Task: estimate the DFT (r2SCAN) result for Ti₂RuIr₂Ge₂ (titanium ruthenium iridium germanide) [I4̄2d].
Answer: theoretical density 11.25 g/cm3, energy above the convex hull of competing phases 20 meV per atom and cohesive energy (E_coh) 6.18 eV/atom

Task: estimate the DFT-PBEsol result for SrZr₄N₅ (strontium zirconium nitride) [C2/m].
Answer: theoretical density 6.86 g/cm3, energy above the convex hull of competing phases 60 meV per atom and total DOS at the Fermi energy 0.25 per eV per atom

Q: What does r2SCAN+D4 give for metatelluric acid (H₂TeO₄) [P2₁/c]?
A: The theoretical density is 4.92 g/cm3.

Q: What does DFT (r2SCAN) give for Ti₂Si₂PSe [P2₁/m]?
A: The theoretical density is 4.69 g/cm3, the energy above the convex hull of competing phases is 93 meV per atom, the cohesive energy (E_coh) is 4.92 eV/atom and the total DOS at the Fermi energy is 0.29 per eV per atom.

Q: What does rev-vdW-DF2 give for NaPtAsS₂ [Cmc2₁]?
A: The theoretical density is 5.71 g/cm3.

Task: estimate the DFT (r2SCAN) result for SrTa4O11 [P6322].
Answer: theoretical density 7.81 g/cm3, energy above the convex hull of competing phases -15 meV per atom and cohesive energy (E_coh) 7.28 eV/atom

Task: estimate the DFT (r2SCAN) result for KBaAgSnTe₄ [I222].
Answer: theoretical density 5.56 g/cm3, energy above the convex hull of competing phases 25 meV per atom and cohesive energy (E_coh) 3.15 eV/atom

Q: What does DFT (r2SCAN) give for NaSr₁₅Ir₈Ta₈O₄₈ [I4̄]?
A: The theoretical density is 8.41 g/cm3, the energy above the convex hull of competing phases is 13 meV per atom, the cohesive energy (E_coh) is 6.20 eV/atom and the total DOS at the Fermi energy is 0.24 per eV per atom.

Q: What does DFT (r2SCAN) give for LiCa₂Mg₂AlN₄ [C2/m]?
A: The theoretical density is 2.97 g/cm3, the energy above the convex hull of competing phases is 34 meV per atom and the cohesive energy (E_coh) is 4.26 eV/atom.

Task: estimate the r2SCAN+rVV10 result for NdCuTe₂ (neodymium copper telluride) [P2₁/c].
Answer: theoretical density 7.17 g/cm3 and energy above the convex hull of competing phases 35 meV per atom

Task: estimate the DFT (r2SCAN) result for Au₄AlS₄ (gold aluminum sulfide) [I4̄2m].
Answer: theoretical density 7.55 g/cm3, energy above the convex hull of competing phases 95 meV per atom, cohesive energy (E_coh) 3.58 eV/atom and total DOS at the Fermi energy 0.36 per eV per atom

Q: What does DFT (r2SCAN) give for Mn₄Rh₃Te₄ (manganese rhodium telluride) [R3m]?
A: The theoretical density is 7.67 g/cm3, the energy above the convex hull of competing phases is 49 meV per atom, the cohesive energy (E_coh) is 3.94 eV/atom and the total DOS at the Fermi energy is 0.34 per eV per atom.

Task: estimate the DFT (r2SCAN) result for NaTi₂O₃ (sodium titanium oxide) [P3̄m1].
Answer: theoretical density 4.45 g/cm3, energy above the convex hull of competing phases 66 meV per atom, cohesive energy (E_coh) 5.83 eV/atom and total DOS at the Fermi energy 0.13 per eV per atom

Task: estimate the r2SCAN+rVV10 result for NaLuTe₂ (sodium lutetium telluride) [R3̄m].
Answer: theoretical density 6.26 g/cm3, energy above the convex hull of competing phases -108 meV per atom and cohesive energy (E_coh) 4.17 eV/atom

Q: What does DFT (r2SCAN) give for intermetallic Ba₂Sc₈Co₃Ir₅ [I4/mmm]?
A: The theoretical density is 7.86 g/cm3, the energy above the convex hull of competing phases is 57 meV per atom, the cohesive energy (E_coh) is 5.49 eV/atom and the total DOS at the Fermi energy is 0.36 per eV per atom.

Task: estimate the optB86b-vdW result for Ru₁₁TcO₄₇Br [P1].
Answer: theoretical density 3.51 g/cm3 and energy above the convex hull of competing phases 28 meV per atom

Q: What does DFT (r2SCAN) give for ScZrTi2N4 [R-3m]?
A: The theoretical density is 5.67 g/cm3, the energy above the convex hull of competing phases is 49 meV per atom, the cohesive energy (E_coh) is 6.76 eV/atom and the total DOS at the Fermi energy is 0.35 per eV per atom.

Task: estimate the DFT (r2SCAN) result for TiSiS [Pnma].
Answer: theoretical density 3.96 g/cm3, energy above the convex hull of competing phases 280 meV per atom, cohesive energy (E_coh) 4.92 eV/atom and total DOS at the Fermi energy 0.25 per eV per atom

In the lab, NbAs (I41md) shows a density of 7.93 g/cm³ (tetragonal).
Task: estimate the DFT (r2SCAN) result for niobium arsenide (NbAs) [I4₁md].
Answer: theoretical density 7.93 g/cm3, energy above the convex hull of competing phases -110 meV per atom, cohesive energy (E_coh) 5.43 eV/atom and total DOS at the Fermi energy 0.06 per eV per atom

Task: estimate the DFT (r2SCAN) result for Mg2CdAs2 [P63mc] (no spin).
Answer: theoretical density 4.23 g/cm3 and cohesive energy (E_coh) 2.60 eV/atom

Task: estimate the DFT (r2SCAN) result for V₅O₉ (vanadium oxide) [P1̄].
Answer: theoretical density 4.42 g/cm3, energy above the convex hull of competing phases 101 meV per atom and cohesive energy (E_coh) 6.06 eV/atom

Q: What does DFT (r2SCAN) give for Be₄₉C₁₇N₁₀ [R3m]?
A: The theoretical density is 2.53 g/cm3, the energy above the convex hull of competing phases is 54 meV per atom, the cohesive energy (E_coh) is 5.32 eV/atom and the total DOS at the Fermi energy is 0.01 per eV per atom.

Q: What does r2SCAN+rVV10 give for Tl₂Sr(SeO₄)₂ [R3̄m]?
A: The theoretical density is 6.30 g/cm3, the energy above the convex hull of competing phases is -7 meV per atom and the cohesive energy (E_coh) is 4.07 eV/atom.

Q: What does DFT (r2SCAN) give for Ca₆HfO₈ (calcium hafnium oxide) [Fm3̄m]?
A: The theoretical density is 4.20 g/cm3, the energy above the convex hull of competing phases is 12 meV per atom and the cohesive energy (E_coh) is 6.12 eV/atom.